Calculated properties

compound, space group, case, theory, remark, result
Si(111) with one Br on each top Si atom, -, "etch step (*Si)3SiBr + Cl(g) → Si-Cl-Si, with the radical bridging the two atoms whose bond has parted (Cl• breaking the Si-Si back bond), 1.15 nm² cell", rev-vdW-DF2//r²SCAN+rVV10, not checked against measurements; without the halogen atom's spin-orbit coupling, "reaction energy (from the separated reactants to the product, at the best site found) 0.35 eV"
reaction H2O* + O* → 2 OH* on Al/Co-terminated CoAl(110) precovered with 6.6 AlCl per nm², -, 0.91 nm² cell, harmonic transition-state theory on rev-vdW-DF2, this method missed its lab check on clean surfaces' barriers, "log10 of the backward rate constant in s⁻¹ (300 °C, per site at unit coverages) 8.8"
transition state of the gas-phase ligand exchange MoHCp(CO)3 + Al(CH3)3 → Mo(CH3)Cp(CO)3 + AlH(CH3)2, -, singlet path, ωB97X-D3(BJ), -, Mo-H distance (breaking bond) 2.49 Å; Mo-H Mayer bond order (breaking bond) 0.22; Al-C distance (breaking bond) 2.13 Å; Al-C Mayer bond order (breaking bond) 0.54; Mo-C distance (forming bond) 2.80 Å; Mo-C Mayer bond order (forming bond) 0.44
monoclinic HfO₂, -, "fluorine interstitial defect, charge -1", r²SCAN + T-matrix, not checked against measurements; the defect's scattering is probably a little low; a charged defect's resonance can depend on the cell's size; the host's anharmonic force constants fit less well than usual, "lowest resonant phonon-scattering frequency (sharp or broad, from the scattering phase shifts) 4.8 THz"
O vacancy in the vicinity of the a-Al₂O₃/a-ZrO₂ interface, -, 0.9 Å into the amorphous Al2O3 from interface 1, HISS, one site in one model; a metastable level in HSE06; includes a wider rearrangement of the stack; a lower structure may be missing; the same calculation in HSE06 missed its lab check, transition level above valence band of amorphous ZrO2 (+2/+1) 5.26 eV
IrSi, Pnma, "argon interstitial migration, on the way Ar takes a site of Si and pushes that atom out, in the fastest direction, along [010], under 1 bar of Ar, as if the solution stayed dilute and no compound formed", r²SCAN+rVV10 + harmonic transition-state theory on rescaled r²SCAN geometries and vibrations, "not checked against measurements; the small cell strains the interstitial, raising its energy; the small cell strains the saddle, raising its energy; one saddle of the network is mostly a move of host atoms, with an assumed prefactor; a lower path may have been missed", log10 of the permeability in atoms/(m s) (100 °C) -126.0; log10 of the permeability in atoms/(m s) (400 °C) -63.4; log10 of the permeability in atoms/(m s) (800 °C) -34.3
amorphous ternary oxide containing gallium and zinc in a mole ratio of 1 to 5, -, "O atom (bonded to 1 Ga and 3 Zn; 3.54 Å from the defect) at interstitial H (charge +1; as a hydroxyl; nearest metals Zn at 2.4 Å, Zn at 2.5 Å, Zn at 2.6 Å, Zn at 2.8 Å and Zn at 2.8 Å)", LAK on r²SCAN geometries, such values missed their lab check; a learned potential made the glass, quadrupole coupling C_Q of ¹⁷O 2.46 MHz
bare W(110), -, "band of the symmetric N-C stretch of CH3 bonded to N (one mode per cell) at the reacting site after the step SiMe3(NMe2) → SiMe3* + NMe2*, 1.1 nm² cell", PBEsol, not checked against measurements; the product may have lower forms, "infrared intensity (per cell, field normal to the surface) 4.5 km/mol"
the gas-phase dissociative ionization e⁻ + CoCp(CO)(NCMe) → CoCp(NCMe) + CO⁺ + 2 e⁻, -, NCMe: acetonitrile, PBE0-D3(BJ)//ωB97X-D3(BJ), not checked against measurements; the double hybrid and the other functionals disagree; a ground state's spin is unsure, thermochemical threshold energy at 0 K 14.95 eV
restructured form of adsorbate-free C54-TiSi₂(001) after adsorbing 0.6 S per nm², -, 1.57 nm² cell, RPBE//r²SCAN+rVV10, "a rebuilt layer, which a real surface needn't reach", work function 4.33 eV; change in work function from the unmodified surface 0.03 eV
clean (001)-oriented slab of monoclinic ZrO₂, -, "etch step CH3Cl(g) → CH3 (on 1 O) + Cl (on 2 Zr) (CH3Cl breaking its C-Cl bond), 1.07 nm² cell", transition-state theory on rev-vdW-DF2//r²SCAN+rVV10, "not checked against measurements; the surface is metastable, as it has a lower form", "log10 of the rate of crossing the barrier in s⁻¹ (from the gas at 1 Torr, per free site, 250 °C) -7.4; log10 of the rate of crossing the barrier in s⁻¹ (from the gas at 1 Torr, per free site, 600 °C) -3.4; log10 of the rate constant of crossing the barrier in s⁻¹ (from the adsorbed state, 25 °C) -14.9; log10 of the rate constant of crossing the barrier in s⁻¹ (from the adsorbed state, 250 °C) -3.0; log10 of the rate constant of crossing the barrier in s⁻¹ (from the adsorbed state, 600 °C) 3.3"
Ga-doped polar orthorhombic ZrO₂ (Pca2₁) with Ga on 6.25% of cation sites and charge-compensating vacancies on 1.56% of O sites, -, "(001) film at 0% biaxial strain, one quasi-random Zr30Ga2O63 cell, lowest unconstrained path found for polarization reversal in 32 formula units", HSE06 on r²SCAN+rVV10 geometries, -, calculated band gap (at the transition state) 5.10 eV
β-Si₃N₄(0001) substrate with reactive-site densities of 6.0 NH₂/nm² and 6.0 NH/nm², -, "reaction N-SiCl3* + NH2 → N-SiCl2(NH2)* + Cl (ligand's substitution by a radical; following N-H* + SiCl4 → N-SiCl3* + HCl; the grafted Si is bonded to one NH of the surface), 1.50 nm² cell", HSE06-D3(BJ)//r²SCAN+rVV10, not checked against measurements; its electronic state is in doubt, "reaction energy (from the separated reactants to the adsorbed products, before desorption) -0.72 eV; desorption energy of the gaseous product 0.81 eV"
α-cristobalite SiO₂(101) with 4.9 × 10¹⁴ F atoms/cm², -, "one impact of a neutral 50 eV Ar atom, incident along the normal, on a line that passes 0.67 Å from F 0.9 Å above the top and 1.21 Å from Si 0.6 Å below the top, slab at 0 K, at the moment of the greatest force on the projectile", r²SCAN+rVV10 on r²SCAN geometries, "not checked against measurements; one trajectory, not a mean", potential energy (relative to the slab at rest and the projectile far away) 15.97 eV
"initially bare InP(110), after adsorbing 12.2 O per nm²", -, "reaction O(g) → O(surface), 1.47 nm² cell", r²SCAN+rVV10, "this method missed its lab check on metals; a rebuilt layer, which a real surface needn't reach", mean reaction energy (from zero up to this coverage) -5.96 eV
diffusion of the pair of substitutional P and a vacancy on Al sites along the coincidence interface of Al3Sc(111) with Ta-terminated WC-type TaN(0001), -, "matched at 1:4 surface cells, rotated by 0°, TaN strained by -1.6% and -1.6%", RPBE, the same calculation in r2SCAN missed its lab check; an idealized interface, "migration barrier (along [10-1]) 1.02 eV; migration barrier (along [-12-1]) 1.02 eV; migration barrier in the easiest direction minus the bulk's -0.07 eV; migration barrier in the easiest direction minus the bulk's, plus the segregation energy -0.15 eV"
Al₂O₃ layer on the (001) surface of germanium, -, added N atom (bonded to 3 Ge at 1.91 to 1.92 Å; 1.2 Å into the Ge from the interface) at a Ge dangling bond (backed by three Ge) with N in place of the Ge (charge -1; spin moment 1 μB; 1.2 Å into the Ge from the interface) in a stack, HSE06 ΔSCF, atoms' shifts narrowly missed their lab check; one small model of the interface; the mean of any spin-split line, "core-level N 1s binding energy (from the valence band maximum of Ge, calibrated to one measured line) 396.54 eV"
"aqueous conversion of [Bi(NH3)3(H2O)5]³⁺ (dodecahedral, singlet) to [Bi(NH3)3(H2O)3]³⁺ (octahedral, singlet)", -, balanced by liquid water, ωB97M-V/SMD//B3LYP-D4 with 12 explicit outer waters and a learned potential's vibrations, not checked against measurements; unsure by about 10 kJ/mol, standard Gibbs energy change at 25 °C 7.0 kJ/mol
gas-phase dissociative ionization e⁻ + AsH(NEtMe)2 → AsH(NEtMe) + NEtMe⁺ (rearranged) + 2 e⁻, -, -, PBE0-D3(BJ)//ωB97X-D3(BJ), not checked against measurements, thermochemical threshold energy at 0 K 7.43 eV
"alpha-AlF₃ (011̄2), 5-fold coordinated site", -, "ligand transfer F* + Al(C2H5)3 → C2H5* + AlF(C2H5)2, which hands C2H5 to a top Al atom (originally bonded to 5 F), 1.92 nm² cell", r²SCAN+rVV10, not checked against measurements; the product has a lower form, reaction energy (from the separated reactants to the separated products) 0.99 eV; desorption energy of the gaseous product 2.45 eV
V_N near the SiO₂/GaN(11̄00) interface, -, "6.2 Å into the GaN from interface 1, at a site bonded to 4 Ga", TASK, one site in one model; one charge is only metastable; the same calculation in HSE06 missed its lab check, transition level above valence band of GaN (+3/+1) -0.01 eV; transition level above valence band of GaN (+2/+1) -0.09 eV
the reaction CHNH* → CH* + NH* on Sc/Si-terminated ScSi(010) (axes c < a < b), -, -, r²SCAN+rVV10//rev-vdW-DF2, not checked against measurements, reaction energy (each species adsorbed separately) -0.20 eV
wurtzite ZnO, P63mc, "Os on Zn's site, in its lowest form at each charge", HSE06, the spin is unsure; not checked against measurements, transition level above the valence band top at a hydrostatic volume change of -1.5% (+2/+1) 2.427 eV; transition level above the valence band top at -2% biaxial strain in the (001) plane (+2/+1) 2.483 eV; transition level above the valence band top at +2% biaxial strain in the (001) plane (+2/+1) 2.457 eV; transition level above the valence band top at -1% strain under uniaxial stress along [100] in the most favourable orientation (+2/+1) 2.423 eV; transition level above the valence band top at +1% strain under uniaxial stress along [100] in the most favourable orientation (+2/+1) 2.400 eV
ZnInGaO₄, R3m, "antimony on the zinc site, ordered model, charge +2, 1 unpaired electron", r²SCAN + T-matrix, "not checked against measurements; the defect's scattering is probably a little low; a charged defect's resonance can depend on the cell's size; leaves out scattering by the defect's spin or reorientation; the real, disordered material conducts heat much less well", "lowest resonant phonon-scattering frequency (sharp or broad, from the scattering phase shifts) 1.6 THz"